Calculated properties

Calculations on a (11-20) film of Ti (about 9 Å thick, with Al for the outermost Ti) with GGA-PBEsol yield a mean density of states in a window of roughly ±0.2 eV centred on E_F of 1.325 states/eV per atom.
With LDA, we obtain for Ni2Cu(11-20) in P-3m1, trigonal (3.8 Å film) a mean density of states in a window of roughly ±0.2 eV centred on E_F of 1.682 states/eV per atom, a spin polarization near the Fermi level of -75.07 % and a largest atomic spin magnetic moment of 0.709 μ_B.
With GGA-PBE, we obtain for CoPtSi2 in Pmc21 a mean density of states in a window of roughly ±0.2 eV centred on E_F of 0.231 states/eV per atom.
With r²SCAN, we obtain for the (110) surface of fluorite-type ScH2 in Fm-3m (5.0 Å film) a mean density of states in a window of roughly ±0.2 eV centred on E_F of 0.405 states/eV per atom.
With vdW-DF2, we obtain for the (11-20) surface of Mn2SSe in P3m1 (6.0 Å film) (remark: not the ground state; doubtful) a mean density of states in a window of roughly ±0.2 eV centred on E_F of 0.345 states/eV per atom and a spin polarization near the Fermi level of 60.08 %.
Calculations on NaCl-type tin arsenide(001) (14.3 Å film) with GGA-PBEsol (remark: doubtful) yield a mean density of states in a window of roughly ±0.2 eV centred on E_F of 0.424 states/eV per atom.
With optB86b-vdW, we obtain for Ti2CrN3 in Immm, orthorhombic a mean density of states in a window of roughly ±0.2 eV centred on E_F of 0.362 states/eV per atom, a spin polarization near the Fermi level of -23.46 % and a largest atomic spin magnetic moment of 2.031 μ_B.
With LDA, we obtain for HfGa(11-20) in P-6m2, hexagonal (7.8 Å film) a mean density of states in a window of roughly ±0.2 eV centred on E_F of 0.892 states/eV per atom.
Calculations on CoAg(11-20) in R-3m, rhombohedral (9.5 Å film) with revPBE yield a mean density of states in a window of roughly ±0.2 eV centred on E_F of 1.075 states/eV per atom, a spin polarization near the Fermi level of -71.22 % and a largest atomic spin magnetic moment of 1.954 μ_B.
With LDA, we obtain for TiCo2Hg(110) in Fm-3m, cubic (4.3 Å film) a mean density of states in a window of roughly ±0.2 eV centred on E_F of 1.120 states/eV per atom.
Calculations on Ti2Ag(110) in I4/mmm, tetragonal (16.1 Å film) with GGA-PBE yield a mean density of states in a window of roughly ±0.2 eV centred on E_F of 1.187 states/eV per atom.
With GGA-PBE, we obtain for TiTaAlC(10-10) in P-3m1, trigonal (10.7 Å film) a mean density of states in a window of roughly ±0.2 eV centred on E_F of 0.601 states/eV per atom.
With GGA-PBE, we obtain for alpha-nickel monosulfide(10-10) in P63/mmc, hexagonal (6.0 Å film) (remark: doubtful) a mean density of states in a window of roughly ±0.2 eV centred on E_F of 0.607 states/eV per atom.
With GGA-PBEsol, we obtain for a (111) surface slab of tantalum metal (Ta) (about 10 Å thick) a mean density of states in a window of roughly ±0.2 eV centred on E_F of 1.251 states/eV per atom.
With rev-vdW-DF2, we obtain for a 2D slab of MoReS2Se2 in Cm, monoclinic (1 layer) a mean density of states in a window of roughly ±0.2 eV centred on E_F of 0.481 states/eV per atom.
Calculations on InCu3O2 in R-3m, rhombohedral with GGA-PBEsol (remark: doubtful) yield a mean density of states in a window of roughly ±0.2 eV centred on E_F of 0.046 states/eV per atom.
With r2SCAN+rVV10, we obtain for Ru2CoNi(110) in Pmmm, orthorhombic (8.4 Å film) a mean density of states in a window of roughly ±0.2 eV centred on E_F of 1.127 states/eV per atom, a spin polarization near the Fermi level of 0.13 % and a largest atomic spin magnetic moment of 1.811 μ_B.
With LDA, we obtain for a 2D slab of 1T-PtSSe (3 layers) (remark: doubtful) a mean density of states in a window of roughly ±0.2 eV centred on E_F of 0.160 states/eV per atom.
Calculations on TiNiGeSi(100) in Pmn21, orthorhombic (3.8 Å film) with GGA-PBEsol yield a mean density of states in a window of roughly ±0.2 eV centred on E_F of 0.625 states/eV per atom.
Calculations on a (110) surface slab of WGeSi (about 9 Å thick, with Sn for the outermost Ge) with GGA-PBE yield a mean density of states in a window of roughly ±0.2 eV centred on E_F of 0.712 states/eV per atom.
With r²SCAN, we obtain for the (10-10) surface of WMo2 in P-3m1 (15.4 Å film) a mean density of states in a window of roughly ±0.2 eV centred on E_F of 0.577 states/eV per atom.
Calculations on rutile vanadium dioxide(001) (4.2 Å film) with GGA-PBEsol yield a mean density of states in a window of roughly ±0.2 eV centred on E_F of 0.361 states/eV per atom, a spin polarization near the Fermi level of 97.61 % and a largest atomic spin magnetic moment of 0.760 μ_B.
With GGA-PBEsol, we obtain for a (10-10) surface slab of magnesia (MgO) (about 14 Å thick, with Cu for the outermost Mg) a mean density of states in a window of roughly ±0.2 eV centred on E_F of 0.160 states/eV per atom, a spin polarization near the Fermi level of -67.00 % and a largest atomic spin magnetic moment of 0.554 μ_B.
Calculations on marcasite iron ditelluride(010) (9.2 Å film) with GGA-PBEsol yield a mean density of states in a window of roughly ±0.2 eV centred on E_F of 0.975 states/eV per atom, a spin polarization near the Fermi level of -43.54 % and a largest atomic spin magnetic moment of 1.405 μ_B.